Calculated properties

## Si0.5Ge0.5(100)-(2×1) with the dangling bond of each dimer atom saturated by one H, reaction Ge-H* + Si3H8 → Ge-SiH(SiH3)2* + H2, 1.22 nm² periodic slab, gas held at 10 Pa
transition-state theory on r²SCAN+rVV10 results
remark: not checked against measurements; one random arrangement of the alloy
log10 of the prefactor of desorption of the gaseous product in s⁻¹ at 250 °C: 12.2
log10 k_des (k_des in s⁻¹) for the gaseous product at 250 °C: 12.5